ωB97M-V//r2SCAN+rVV10 run on bare (010) face of alpha-phase MoO3, ligand transfer O* + NbF5 → O-NbF4* + F*, which hands F to a top Mo atom (originally bonded to 6 O), 1.29 nm² cell (remark: not checked against measurements; the slab may be too thin) finished: E_ads before reaction (negative = bound) = -0.67 eV, reaction energy from the separated reactants to the product = 0.23 eV, reaction energy from the separated reactants to the product, at the best site found = 0.05 eV
PBEsol on r2SCAN+rVV10 geometries run on freestanding (001)-oriented Hf0.5Zr0.5O2 thin film 12 cation layers thick, cut from the ferroelectric orthorhombic Pca2_1 phase, polar axis c, Hf and Zr in alternate planes, bare, faces named by its polarization as cut (remark: not checked against measurements; the film left that phase as it relaxed, and what it became depends on the search) finished: slab energy in excess of the bulk crystal divided by the total area of both surfaces = 1.660 J m⁻², energy with respect to the bulk monoclinic (P21/c) phase = 284.2 meV per cation, E_vac(P+ face) − E_vac(P− face) = -0.01 eV
transition-state theory on r2SCAN+rVV10 run on otherwise clean Si(001)-2×1 with in-plane strain ε∥ = +3.0%, reaction BH2* → BH* + H* (decomposition of an adsorbed fragment; the group's H moves to a surface Si atom that is three or more bonds from its site, and its B atom bonds to a surface Si atom that is two bonds from its site) at the two atoms of one dimer (Si-BH2 and Si-H), 2.51 nm² cell (remark: this method missed its lab check on barriers; a bare dimer is flat rather than buckled in some state; a spin crossing wasn't calculated; on this stretched face a flat dimer may be lower; the surface rearranged as it relaxed) finished: log10 k (k in s⁻¹) at 400 °C = -0.1, log10 k (k in s⁻¹) at 600 °C = 3.0, log10 k (k in s⁻¹) at 800 °C = 4.9, log10 k (k in s⁻¹) at 1000 °C = 6.3
LAK on r2SCAN geometries run on amorphous multicomponent oxide with In, Ga and Zn cations in a mole ratio of 3:1:2, O atom (bonded to 3 In; 3.64 Å from the defect) at interstitial H (charge -1; as H on metal; nearest metals Zn at 1.6 Å, Zn at 1.7 Å, Ga at 3.1 Å, In at 3.3 Å and In at 3.3 Å) (remark: such values missed their lab check; a learned potential made the glass; usually not the lowest form at this charge) finished: C_Q(¹⁷O) = 4.85 MHz
HSE06-D3(BJ)//r2SCAN+rVV10 run on a-Si3N4 with 4.3 NH2/nm² and 4.3 NH/nm², inhibitor layer of butanoic acid (bound by nPrCOOH + NH2* → C4H7O2* + NH3), 1.16 nm² cell (remark: r2SCAN+rVV10 missed its lab check on layers' densities and losses; one patch of a glass that a learned potential made; the slab has a lower form) finished: reaction energy per added molecule from 0 to 0.9 per nm² = -0.88 eV, reaction energy per added molecule from 0.9 to 1.7 per nm² = -0.67 eV, reaction energy per added molecule from 1.7 to 2.6 per nm² = -0.67 eV, reaction energy per added molecule from 2.6 to 3.4 per nm² = -0.47 eV, reaction energy per added molecule from 3.4 to 4.3 per nm² = -0.46 eV
r2SCAN+rVV10 run on amorphous TiO2 with 4.1 OH/nm², reaction O-[C6H11]* + Ru(EtCp)2 → O-Ru(EtCp)* + [C6H11]EtCp (Ru(EtCp)2 = bis(ethylcyclopentadienyl)ruthenium) at a full inhibitor layer of 3-hexyne (bound by hexyne + H* → C6H11*; 2.7 per nm²), 1.46 nm² cell (remark: not checked against measurements; one patch of a glass that a learned potential made; the separated products may be too high) finished: reaction energy including product desorption, relative to the separated reactants = 1.82 eV
ωB97X-D3(BJ) run on gas-phase ligand exchange MoH2Cp2 + Al(CH3)3 → MoH(CH3)Cp2 + AlH(CH3)2 finished: R_Mo–H (reacting bond in reactant 1) = 1.67 angstrom, Mayer bond order (MBO) of the reactive Mo–H bond in the first reactant = 0.84, q(Mo) (Hirshfeld, reactant 1) = 0.35 e, second reactant's reacting Al–C bond length = 1.96 angstrom, Al–C Mayer bond order in the second reactant (reacting bond) = 1.05, Hirshfeld charge at the Al center of the second reactant = 0.59 e
r2SCAN+rVV10 run on initially bare Cu(111), after adsorbing 13.7 H per nm², 0.66 nm² cell (remark: from a provisional projection) finished: ICOHP_avg,before of retained Cu–Cu back bonds for surface Cu that ends up bonded to 2 added H = -0.86 eV, back-bond strength as mean ICOHP after modification, intact Cu–Cu bonds of surface Cu bonded to 2 added H = -0.74 eV
RPBE-D3//r2SCAN+rVV10 run on HNMe2 adsorbed on bare monoclinic HfO2(-111), coverage 0.76 per nm², intact finished: adsorption energy (negative if bound) = -1.46 eV
LAK ΔSCF on r2SCAN geometries run on a-In-Ga-O (cation ratio In:Ga = 1:5), O atom (neighbours Ga at 1.87 Å (which has 4 O), Ga at 1.87 Å (5 O), Ga at 1.99 Å (4 O); 2.54 Å from the defect) at interstitial H (charge -1; as H on metal; nearest metals Ga at 1.6 Å, In at 2.5 Å, Ga at 3.0 Å, Ga at 3.2 Å and Ga at 3.5 Å) (remark: not checked against measurements; a learned potential made the glass; usually not the lowest form at this charge; without the cell's charged background, about 0.2 eV higher per unit of positive charge) finished: ΔBE(O 1s) relative to the O mean in the defect-free film = -0.53 eV
transition-state theory on r2SCAN+rVV10 run on amorphous InGaZnO4 with 6.9 OH/nm², reaction O-H* + Hf(NMe2)4 → O-Hf(NMe2)3* + HNMe2 (first ligand exchange), 1.16 nm² cell (remark: this method missed its lab check on barriers; a barrierless path may exist; a higher saddle may lie on the way; a lower path may exist; a more strongly bound state lies off this path; one patch of a glass that a learned potential made) finished: log10 k (s⁻¹) for barrier crossing from the adsorbed state, 100 °C = 3.9, log10 k (s⁻¹) for barrier crossing from the adsorbed state, 200 °C = 5.7, log10 k (s⁻¹) for barrier crossing from the adsorbed state, 300 °C = 6.9, log10 k (s⁻¹) for barrier crossing from the adsorbed state, 400 °C = 7.7
r2SCAN+rVV10 run on clean tungsten (110) surface, reaction [C2H5O]* + Mo(NtBu)2(NMe2)2 → NMe2* + [C2H5O]Mo(NtBu)2(NMe2) (Mo(NtBu)2(NMe2)2 = bis(tert-butylimido)bis(dimethylamido)molybdenum) at a full inhibitor layer of ethanol (bound by EtOH → C2H5O* + ½ H2; 6.7 per nm²), 1.48 nm² cell (remark: not checked against measurements; the separated products may be too high) finished: reaction energy including product desorption, relative to the separated reactants = 0.93 eV
ωB97M-V/C-PCM//B3LYP-D4 with no outer waters run on [Co(H2O)6]²⁺ + S2O3²⁻ = [Co(S2O3)(H2O)5] + H2O (aqueous), ligand, in any protonation state: thiosulfate (remark: the same calculation in ωB97M-V/SMD missed its lab check) finished: decadic logarithm of the complexation constant at 25 °C = 13.7
LAK ΔSCF on r2SCAN geometries run on a-In-Ga-O (cation ratio In:Ga = 3:1), O atom (of a hydroxyl; neighbours Ga at 1.86 Å (which has 4 O), In at 2.19 Å (6 O); H at 0.992 Å; 0.99 Å from the defect) at an O vacancy holding two H (charge +2; as one H on metal and a hydroxyl; the missing O was bonded to 1 In and 2 Ga; nearest metals Ga at 1.7 Å, Ga at 2.2 Å, In at 2.4 Å, In at 3.2 Å and Ga at 3.4 Å) (remark: a learned potential made the glass; includes a lasting rearrangement of the glass; without the cell's charged background, about 0.2 eV higher per unit of positive charge) finished: ΔBE(O 1s) relative to the O mean in the defect-free film = 1.85 eV
LAK with a full core hole on r2SCAN geometries run on amorphous In-Zn oxide (In:Zn = 1:3), O atom (neighbours Zn at 1.89 Å (which has 4 O), Zn at 1.90 Å (4 O), Zn at 1.93 Å (4 O)), defect-free, quenched sample 3, 1 eV broadening, energy scale calibrated to ZnO's measured peak (remark: not checked against measurements; a learned potential made the glass) finished: O K-edge absorption intensity at the top of peak 1 of 4 (as a cross section) = 0.93 Mb, O K-edge XANES peak height (absolute cross section, 2nd of 4 peaks) = 0.92 Mb, oxygen K-edge X-ray absorption cross section at peak 3 of 4 = 0.43 Mb, photoabsorption cross-section σ at O K-edge peak 4 of 4 = 0.41 Mb
r2SCAN+rVV10 run on a-SiBCN containing 8 at.% H (Si28B24N54C8H10 cell), one HF molecule, at one cell's bottleneck, in a ring of 5 Si, 4 B, 1 C and 8 N atoms, centred 1.73 Å from the nearest atom of the undisturbed glass, closest contact F to H 1.79 Å, at the transition state (remark: the glass is a bond-switching model; for the intact gas, which may also react with the glass) finished: net Bader charge on the molecule = -0.06 e, molecular bond distance d_mol = 0.958 angstrom, largest shift in position of a host atom = 0.70 angstrom, strain energy E_strain of the host glass = 0.24 eV
transition-state theory on r2SCAN+rVV10 run on dehydrated surface of amorphous SiO2 bearing strained, exposed Si centers and 1.4 free OH groups per square nanometer, reaction C4H9S* → C4H8 + SH* at a full inhibitor layer of butanethiol (bound by BuSH → C4H9S* + H*; 0.7 per nm²), 1.45 nm² cell (remark: this method missed its lab check on layers' densities and losses; one patch of a glass that a learned potential made; the slab has a lower form) finished: Arrhenius activation energy of the forward reaction at 250 °C = 2.35 eV, log10 of the forward Arrhenius prefactor in s⁻¹ at 250 °C = 14.4, log10 k_fwd (k_fwd in s⁻¹) at 250 °C = -8.2, log10 of the reverse rate constant in s⁻¹ at 250 °C = -2.4
DD-PBE0 on r2SCAN+rVV10 geometries run on (100)-oriented TiO2/ZrO2 superlattice in the rutile structure, 1 and 1 cation planes in turn, stress-free, space group Cmc21 (remark: not checked against measurements) finished: computed band gap = 4.2 eV
r2SCAN + transition-state theory run on vacant O site in amorphous In–Ga oxide (In:Ga = 2:1), mean over samples (remark: a learned potential made the glass; not checked against measurements) finished: diffusion activation energy of the defect (charge state +2, 100–400 °C) = 1.24 eV
hybrid DFT (HSE06) run on 3C-carborundum (space group F-43m, cubic), Ga replacing Si, in its lowest form at each charge (remark: not checked against measurements) finished: relaxation volume at charge -1, Fermi level at the top of the valence band = 4.6 Å3, relaxation volume ΔV_rel of the -1 charge state, Fermi energy at the conduction band edge = 5.0 Å3, change in formation energy per unit tensile biaxial strain in the (001) plane for charge state -1 with the Fermi level at the valence band maximum = -89 meV/%, ∂E_form/∂ε for [110] uniaxial loading with free lateral relaxation, tensile strain positive, charge -1, Fermi energy at the VBM = -47 meV/%
DFT (r2SCAN) run on an O vacancy holding one H in amorphous In-Zn oxide (In:Zn = 1:2), charge -1, with H bonded to Zn at 1.64 Å, Zn at 1.73 Å, and 2.56 Å from the nearest O (remark: a learned potential made the glass; this method's wavenumbers just missed their lab check) finished: wavenumber of the stiffest harmonic H mode = 1504 cm-1, net Bader charge of H = -0.42 e
transition-state theory on r2SCAN+rVV10 run on hydrogenated amorphous silicon-carbon alloy (a-SiC:H) with 42 at.% H (model composition Si40C44H60), one triplet O2 molecule, at one cell's bottleneck, in a ring of 9 Si and 9 C atoms, centred 1.66 Å from the nearest atom of the undisturbed glass, closest contact O to H 1.87 Å (remark: not checked against measurements; the glass is a bond-switching model; the search can miss sites where the gas takes an electron or reacts; uncertain by an order of magnitude or more; a real film may be far more permeable) finished: decimal logarithm of the permeability P (mol m⁻¹ s⁻¹ Pa⁻¹) of that simulation cell in the dilute-gas limit at 25 °C = -41.8, decimal logarithm of the permeability P (mol m⁻¹ s⁻¹ Pa⁻¹) of that simulation cell in the dilute-gas limit at 200 °C = -32.1, decimal logarithm of the permeability P (mol m⁻¹ s⁻¹ Pa⁻¹) of that simulation cell in the dilute-gas limit at 400 °C = -27.2
r2SCAN with semicore states run on amorphous multicomponent oxide with In, Ga and Zn cations in a mole ratio of 3:1:1, O atom (bonded to 2 In and 2 Ga at 2.01 to 2.19 Å), defect-free, quenched sample 1 (remark: such values missed their lab check; a learned potential made the glass) finished: C_Q(¹⁷O) = -0.79 MHz
r2SCAN-D4//ωB97X-D3(BJ) run on the gas-phase dissociative electron attachment e⁻ + HfClBr2 → HfClBr⁻ + Br (remark: not checked against measurements) finished: thermochemical reaction threshold ΔE(0 K) = 3.47 eV
DD-PBE0 on HSE06 geometries run on zinc-blende Si0.5Ge0.5, B–H complex (B_Ge–H_i), an ordered alloy, charge -1, spin 1/2, about C3v symmetry, nucleus: H with 1 B at 1.32 Å and 1 Si at 1.75 Å, part of the defect, 1.75 Å from the atom with the most spin (remark: this charge is never the stable one; probably depends on the cell's size) finished: A_iso(¹H) = -19.1 MHz, ¹H dipolar hyperfine coupling T (A∥ = a_iso + 2T) = 11.7 MHz, Voronoi spin population of the atom = 0.060 electrons
r2SCAN with semicore states run on amorphous multicomponent oxide with In, Ga and Zn cations in a mole ratio of 2:2:1, Ga atom (bonded to 4 O at 1.79 to 1.87 Å), defect-free, quenched sample 4 (remark: such values missed their lab check; a learned potential made the glass; the sign means little, as η is near 1) finished: C_Q(⁷¹Ga) = -18.3 MHz
PBE0-D3(BJ) run on gas-phase reaction PCl2(OtBu) → PCl2 + OtBu (remark: not checked against measurements) finished: bond dissociation energy at 298 K (as an enthalpy) = 339.0 kJ mol⁻¹, reaction entropy ΔS_r (298 K, 1 bar) = 188 J/(mol K)
CCSD(T)//ωB97X-D3(BJ) run on reaction InCl2(AsH3)(g) + e⁻ → InCl2⁻(g) + AsH3(g) (remark: not checked against measurements) finished: thermochemical reaction threshold ΔE(0 K) = -3.02 eV
hybrid DFT (HSE06) run on non-crystalline SiO2 layer over a non-crystalline InGaZnO4 underlayer, Zn atom (bonded to 5 O at 1.98 to 2.30 Å; 2.7 Å from the defect's centre; 0.2 Å into the amorphous InGaZnO4 from the interface) at an O vacancy with added F (charge +1; 2.1 Å into the amorphous SiO2 from the interface) in a stack (remark: one small model of the interface; includes a wider rearrangement of the stack; atoms move off their sites) finished: q_Zn (IAO, ground state) = 1.56 e
DFT (PBEsol) run on TiO2:Al (rutile, 2 Al_Ti + 1 V_O in 8 f.u.), lowest arrangement found, (101) film strained 50% of the way to the lattice of IrO2, space group P1, the ideal rutile cell's axes, single domain at 0 K and fixed strain (remark: the same calculation in r2SCAN+rVV10 missed its lab check; undoped rutile TiO2 comes out much too soft) finished: smallest principal value of the zero-frequency dielectric tensor = 28.6, principal static dielectric constant ε_2 (ε_1 ≤ ε_2 ≤ ε_3) = 29.8, largest principal component of the total (electronic + ionic) static dielectric tensor = 79.2
RPBE run on atomic Cl on Co(0001)-(1×1)-H (H in fcc hollows), coverage 1.19 per nm² finished: length of the shortest adsorbate-to-surface Cl-Co bond = 2.44 angstrom
r2SCAN+rVV10 run on tetragonal (P42/nmc) Hf0.5Zr0.5O2 co-doped with 12.5 at.% La and 12.5 at.% Ta (cation basis), stress-free, one quasi-random Hf12Zr12La4Ta4O64 cell (remark: not checked against measurements; the tetragonal cell is distorted, and is tetragonal only on average) finished: computed band gap (counting any defect levels) = 4.1 eV